When the (110) surface of Ti3Se4 (space group Cmm2) is calculated with DFT (r2SCAN) (remark: perhaps lowered by a distortion), the E_surf is 0.6 J/m².
We ran r2SCAN+rVV10 on the (01-12) facet of copper tantalum fluoride CuTaF6 (space group R-3, no. 148) and found that its E_vac − E_VBM is 5.1 eV.